{"compound": "NbSeBr3", "space_group": "P2/c", "method": "evGW0", "calculated band gap [eV]": 2.11}
{"compound": "Mg2Co3Si", "space_group": "P63/mmc", "method": "r2SCAN meta-GGA", "density [g/cm³]": 5.31, "energy above competing phases [meV/atom]": -23, "cohesive energy [eV/atom]": 3.91, "states at Fermi level [per eV per atom]": 0.59}
{"compound": "PdSi15C16", "space_group": "I-42m, No. 121", "method": "r2SCAN meta-GGA", "formation energy [eV per atom]": -0.13}
{"compound": "In2Ir2O7(OH)", "space_group": "P1, No. 1", "method": "r2SCAN meta-GGA", "density [g/cm³]": 8.69, "cohesive energy [eV/atom]": 4.62, "states at Fermi level [per eV per atom]": 0.13}
{"compound": "ordered Ta1.5Nb0.5Ru", "space_group": "Cmmm, No. 65", "method": "r2SCAN meta-GGA", "elongation of the equilibrium shape": 1.01, "flatness of the equilibrium shape": 1.01, "mean surface energy of the equilibrium shape [J/m²]": 2.76, "formation energy of a 5 nm particle [eV per atom]": -0.009, "sphericity of the equilibrium shape": 0.95}
{"compound": "YInSe3", "space_group": "Pnma, No. 62", "method": "HSE06 hybrid DFT", "calculated least direct gap [eV]": 1.33, "calculated band gap with spin-orbit coupling [eV]": 1.17}
{"compound": "YSe2", "space_group": "Immm, No. 71", "method": "r²SCAN+rVV10", "calculated band gap [eV]": 0.38}
{"compound": "HfZrAu2Ga2", "space_group": "P-6m2", "system": "(11-20) surface", "method": "r2SCAN meta-GGA", "adsorption energy of whole NH3 in r2SCAN [eV]": -1.38}
{"compound": "V3GaC(130) surface", "space_group": "Cmcm, No. 63", "method": "the study of adsorption in BEEF-vdW (on RPBE's structures)", "spread of the adsorption energy of H over BEEF-vdW's ensemble [eV]": 0.07}
{"compound": "Li2HfWO6", "space_group": "Pc, No. 7", "method": "r2SCAN meta-GGA", "calculated band gap [eV]": 2.24}
{"compound": "BaMg2O3", "space_group": "Cmc21, No. 36", "system": "no spin", "method": "r2SCAN meta-GGA", "formation energy [eV per atom]": -2.78}
{"compound": "ZnBe2Te3", "space_group": "Imm2", "method": "HSE06 hybrid DFT", "calculated band gap [eV]": 2.63}
{"compound": "Tl3DySe3", "space_group": "P21/m, No. 11", "method": "the study of doping limits (r²SCAN, against HSE06's band edges)", "n-type doping limit below the conduction-band bottom [eV]": -0.02}
{"compound": "Ca3GaO", "space_group": "Pm-3m, No. 221", "method": "r²SCAN+rVV10", "largest atomic moment [μB]": 0.22, "magnetisation [T]": 0.00, "size of the spin polarisation at Fermi level [%]": 0.00, "lead of parallel spins over the best other order [meV per magnetic atom]": -12}
{"compound": "CaSiO3-walstromite", "method": "r²SCAN+rVV10", "remark": "or more", "hole mass in the heaviest direction [mₑ]": 50}
{"compound": "NaTe", "space_group": "Pbcn, No. 60", "method": "the study of doping limits (r²SCAN+rVV10, against HSE06's band edges)", "n-type doping limit below the conduction-band bottom [eV]": 0.05, "p-type doping limit above the valence-band top [eV]": 0.13}
{"compound": "SnGe3Te4", "space_group": "R3m", "system": "interstitial H", "method": "the study of a defect (r²SCAN+rVV10, against HSE06's band edges)", "defect's formation energy in mid-gap, under the growth that favours it [eV]": 1.37}
{"compound": "Sc4InN3", "space_group": "P63/mmc", "method": "HSE06 hybrid DFT", "calculated band gap [eV]": 0.00}
{"compound": "Y4AgSe3", "space_group": "Cmmm, No. 65", "method": "r2SCAN meta-GGA", "volume [Å³ per atom]": 24.6}
{"compound": "Cr3Rh7", "space_group": "C2/m, No. 12", "method": "r2SCAN meta-GGA", "shear modulus [GPa]": 126, "Young's modulus [GPa]": 318}
{"compound": "Th3Ge2", "space_group": "P4/mbm, No. 127", "method": "r2SCAN meta-GGA", "elongation of the equilibrium shape": 1, "flatness of the equilibrium shape": 1, "share of the equilibrium shape on its main form of face [%]": 33, "mean surface energy of the equilibrium shape [J/m²]": 1.32, "formation energy of a 5 nm particle [eV per atom]": -0.476, "sphericity of the equilibrium shape": 0.96}
{"compound": "ZrTiIr(201) surface", "space_group": "Pnma, No. 62", "method": "r2SCAN meta-GGA", "surface energy [J/m²]": 2.14}
{"compound": "Sr3In2O6", "space_group": "I4/mmm, No. 139", "method": "r2SCAN meta-GGA", "formation energy [eV per atom]": -2.43}
{"compound": "RbYMnWO6", "space_group": "P21, No. 4", "method": "r²SCAN+U+rVV10", "shear modulus [GPa]": 36, "Young's modulus [GPa]": 93}